First-principles data

* AuCuSn2 in P-1, Pt substituting for Au (site 1 of 2), 1 in 6: PBEsol DOS within ~0.4 eV of EF 0.340 states/eV per atom
* MgLaAu2Zn2 in P-3m1, no. 164, (10-10) face, 11.6 Å thick film: r²SCAN surface energy σ 1.25 J m⁻²
* IrCo4Pt in P-3m1, no. 164, (11-20) face, 7.8 Å thick film: GAM DOS within ~0.2 eV of EF 1.093 states/eV per atom, DOS spin polarization near EF -66.14 %, maximum site-projected spin moment 2.016 μ_B
* Ir2Co2NiAl5 in P2/m, no. 10, (110) face, 5.3 Å thick film: PBEsol work function 4.54 eV
* Co2Ge3O8 in C2/m, no. 12, (110) face, 14.7 Å thick film: PBEsol maximum site-projected spin moment 2.475 μ_B
* palladium ditelluride (PdTe2) in P-3m1, no. 164: r²SCAN DOS within ~0.4 eV of EF 0.461 states/eV per atom
* CaTi2Ir2 in I4/mmm, no. 139: HSEsol+SOC DOS within ~0.2 eV of EF 0.507 states/eV per atom
* ordered In0.125Al0.875P0.375As0.625 in Cm, no. 8, point defect V_{As}^0 (site 3 of 5), 48-atom supercell, referenced to the pure elements: PBEsol E_f 4.00 eV